First-principles data

GGA-PBEsol predicts that orthorhombic KZrF<sub>5</sub> [Immm] ((001)-plane biaxial strain: -1%) (remark: without LO-TO splitting) has a top optical phonon of 592 cm-1.
GGA-PBEsol gives orthorhombic PdAuIn [Imma] (remark: without LO-TO splitting) a top optical phonon of 221 cm-1.
GGA-PBEsol gives Cd3ZnSe3Te [Pm] (remark: without LO-TO splitting) a top optical phonon of 211 cm-1.
HSE gives rhombohedral LiCaRuGa<sub>3</sub> [R3m] (+1.5% (0001) biaxial strain, out-of-plane dimension fixed) (remark: without LO-TO splitting) a top optical phonon of 358 cm-1.
HISS predicts that rhombohedral AgTaCl<sub>6</sub> [R-3] (under 1 GPa) (remark: without LO-TO splitting) has a top optical phonon of 398 cm-1.
HSE predicts that CuAl2-type Ta<sub>2</sub>Ni [I4/mcm] ((001)-plane biaxial strain: -1.5%) (remark: without LO-TO splitting) has a top optical phonon of 346 cm-1.
SG4 predicts that CsRb2P [Fm-3m] (on the lattice of CsRb2As) (remark: without LO-TO splitting) has a top optical phonon of 92 cm-1.
GGA-PBEsol gives tetragonal WRh<sub>2</sub>Cu [I4/mmm] (remark: without LO-TO splitting) a top optical phonon of 236 cm-1.
SevenNet-0 (machine-learned potential) gives orthorhombic SrPdPt<sub>2</sub>O<sub>6</sub> [Cmmm] ((100)-plane biaxial strain: +3%) (remark: without LO-TO splitting) a top optical phonon of 640 cm-1.
SOGGA predicts that CaMgAgLa [F-43m] (remark: without LO-TO splitting) has a top optical phonon of 215 cm-1.
GGA-PBEsol gives cubic GaAl<sub>6</sub>BN<sub>8</sub> [F-43m] (remark: without LO-TO splitting) a top optical phonon of 771 cm-1.
B3LYP predicts that tetragonal tungsten(VI) oxide [P-42<sub>1</sub>m] ((001)-plane biaxial strain: -0.75%) (remark: without LO-TO splitting) has a top optical phonon of 1066 cm-1.